Simulation summary

Li2NiTiS4 (space group P2/m) was studied in PBEsol, where its volume equals 15 Å³ per atom. Within TPSS, LaB6 (space group Pm-3m) (on the lattice of GdB6) is found to have a density of states within about 0.2 eV of the Fermi level of 0.120 states/eV per atom.